Simulation summary

* MoS₂, 2D sheet: LAK electron affinity (EA) 4.2 eV
* In4N2SbAs in Pmm2, 2 + 2 superlattice: optB88-vdW heat of formation 0.2 eV per atom
* HfSe₂, 2D sheet, 2L, parallel orientation, Se eclipsing Se: optB86b-vdW calculated VBM–CBM gap 0.6 eV
* K₂SeBr₃Cl₃ in R3m, rhombohedral, m/n superlattice, m = 1, n = 1: SCAN (remark: doubtful) average electron effective mass 0.45 m₀
* CuTaO₃ in R3̄c, rhombohedral: DFT (r2SCAN) (remark: doubtful) harmonic average of the effective mass of holes over crystal directions 3.290 m₀
* Bi₂SeTe₂, 2D sheet: PBE+D3 (remark: doubtful: it includes the strain energy of another functional's geometry) heat of formation -0.2 eV per atom
* Sn2Ge2S3Se4Te in P3m1, 2 + 2 superlattice: rev-vdW-DF2 heat of formation -0.2 eV per atom
* Sn₂Pb₂S₂SeTe in Pm, monoclinic, m/n superlattice, m = 4, n = 4: DFT-PBEsol ρ 6.845 g cm⁻³, nearest-neighbor distance averaged over all atoms 2.805 Å, unit-cell parameter a 4.352 Å, b-axis lattice constant 4.208 Å, c lattice constant 24.45 Å, ∠(a, c) of the conventional cell 92.10 degrees
* NaLiBi₂Te₄ in I4̄m2, tetragonal, m/n superlattice, m = 1, n = 1: DFT (r2SCAN) atomic volume 31 Å3/atom
* InGaSeTe, 2D sheet, two monolayers in the same orientation, selenium above gallium: r2SCAN+rVV10 calculated VBM–CBM gap 1.4 eV
* CoNiGeSi in Pm, monoclinic, m/n superlattice, m = 1, n = 1: rSCAN calculated VBM–CBM gap 0.0 eV
* WS2, sheet, two layers, turned 180°, S over S: DFT (LDA) electron affinity (EA) 4.1 eV
* Co2Ni2GeSi3 in Pm: SevenNet-0 (machine-learned potential) heat of formation -0.5 eV per atom
* HfTiN in Cmmm, orthorhombic, m/n superlattice, m = 1, n = 1: SevenNet-l3i5 (machine-learned potential) atomic volume 14 Å3/atom
* GeC, 2D sheet, bilayer, 0° twist, C at the hollow site: DFT (LDA) (remark: doubtful) IP 4.9 eV
* CaLa in P4/mmm, tetragonal, m/n superlattice, m = 1, n = 1: RPBE near-Fermi-level density of states (DOS, window half-width ≈ 0.4 eV) 1.783 states/eV per atom, Drude plasma energy ħω_p averaged over directions 3.471 eV, in-plane Drude plasma frequency 3.603 eV, c-axis Drude plasma frequency 3.189 eV, direction-averaged ρλ 14.88 10⁻¹⁶ Ω m², bulk resistivity × MFP, basal plane 13.27 10⁻¹⁶ Ω m²